{"formula": "sapphire (aluminium oxide)", "case": "Hᵢ-v_O associate, charge 0, spin 1/2, about C1 symmetry, nucleus: H with 2 Al at 1.65 to 1.81 Å, part of the defect, 2.26 Å from the atom with the most spin", "xc": "PBEsol on HSE06 geometries", "remark": "this charge is never the stable one", "¹H Fermi contact coupling [MHz]": 63.4, "electron–nuclear dipolar coupling A_dip of ¹H (A∥ = A_iso + 2A_dip) [MHz]": 18.5, "N↑ − N↓ in the atom's Voronoi cell [electrons]": 0.222}
{"formula": "zinc-blende GeSi", "case": "Hᵢ-C_Si associate, an ordered alloy, charge 0, spin 1/2, about C3v symmetry, nucleus: Ge with 4 Si at 2.39 to 2.40 Å, 7.54 Å from the atom with the most spin, mean of 3 alike", "xc": "DD-PBE0 on HSE06 geometries", "N↑ − N↓ in the atom's Voronoi cell [electrons]": 0.007}